{"compound": "CaF2-type platinum dialuminide", "system": "vanadium replacing Pt, 1-in-8 replacement", "method": "r2SCAN meta-GGA", "average DOS within approximately ±0.4 eV of the Fermi level [states/eV per atom]": 0.402, "spin polarisation in the vicinity of the Fermi level [%]": -4.37, "total spin moment per cell [μB]": 4.402, "largest on-site spin moment [μB]": 3.019}
{"compound": "Y3Co", "space_group": "Pnma", "system": "(001) surface, 12.3 Å film", "method": "r2SCAN+rVV10", "remark": "doubtful: it includes the strain energy of another functional's geometry", "E_surf [J m-2]": 1.33}
{"compound": "Li8TeS3", "space_group": "Pm-3m", "method": "r2SCAN meta-GGA", "a-axis length [Å]": 5.897}
{"compound": "MnBa3Sb2O9", "space_group": "P-3m1", "system": "Bi replacing Sb (Bi_Sb), 1-in-4 replacement", "method": "SCAN+rVV10", "remark": "doubtful: it includes the strain energy of another functional's geometry", "substitution energy E_sub [eV]": 1.32}
{"compound": "ordered Ta0.2Nb0.8C", "space_group": "R-3m", "system": "neutral Nb vacancy (V_Nb) (site 2 of 2), supercell of 40 atoms", "method": "HSE06 hybrid DFT", "average DOS within approximately ±0.4 eV of the Fermi level [states/eV per atom]": 0.263}
{"compound": "TiWRh3Co3", "space_group": "P-4m2", "system": "neutral W-on-Co antisite (next to 2 Co, 6 Rh, 2 Ti and 2 W), 32-atom cell", "method": "r2SCAN meta-GGA", "average outward displacement of the defect's nearest neighbors [Å]": 0.044, "maximum displacement of a host atom from its unrelaxed position [Å]": 0.082}
{"compound": "BeO", "space_group": "P42/mnm", "measured": "BeO (wurtzite, P63mc): band gap 10.5 eV (approximate value)", "method": "MS0", "calculated largest eigenvalue gap in the neighborhood of the Fermi level [eV]": 8.236, "calculated energy gap between occupied and unoccupied states [eV]": 8.236}
{"compound": "Ti3Hf2Si4", "space_group": "P2_1/c", "method": "AM05", "remark": "doubtful: it includes the strain energy of another functional's geometry", "heat of formation [eV atom⁻¹]": -0.97}
{"compound": "NbYSi(100) surface", "space_group": "P4/nmm", "system": "13.9 Å thick film", "method": "r2SCAN+SOC", "workfunction [eV]": 3.72}
{"compound": "ZnCd5Te6(10-10) surface", "space_group": "P31m", "system": "20.4 Å thick film", "method": "HSEsol", "electron affinity χ [eV]": 3.86}
{"compound": "V2Si2O7", "space_group": "C2/m", "system": "In replacing Si (In_Si), 1-in-6 replacement", "method": "r2SCAN meta-GGA", "total spin moment per cell [μB]": 11, "largest on-site spin moment [μB]": 1.587}
{"compound": "Ti3Ir3Si2Ge", "space_group": "P-6", "method": "r2SCAN meta-GGA", "heat of formation [eV atom⁻¹]": -0.97}
{"compound": "IrCs2Cl4Br2(100) surface", "space_group": "I4/mmm", "system": "14.8 Å thick film", "method": "N12", "average DOS within approximately ±0.2 eV of the Fermi level [states/eV per atom]": 0.849, "spin polarisation in the vicinity of the Fermi level [%]": -82.43, "largest on-site spin moment [μB]": 0.618}
{"compound": "NbTa2TiC4(110) surface", "space_group": "P4mm", "system": "11.0 Å thick film", "method": "GGA-PBEsol", "average DOS within approximately ±0.2 eV of the Fermi level [states/eV per atom]": 0.373}
{"compound": "ThRaN2", "space_group": "P6_3/mmc", "system": "neutral Th vacancy (V_Th), supercell of 32 atoms", "method": "r2SCAN meta-GGA", "average outward displacement of the defect's nearest neighbors [Å]": 0.357, "maximum displacement of a host atom from its unrelaxed position [Å]": 0.357}
{"compound": "Ni7Pt2FeMn2", "space_group": "Cmmm", "system": "neutral Mn vacancy (V_Mn), 24-atom simulation cell, with respect to the elemental phases", "method": "HSE06 hybrid DFT", "remark": "doubtful: it includes the strain energy of another functional's geometry", "defect formation energy [eV]": 2.85}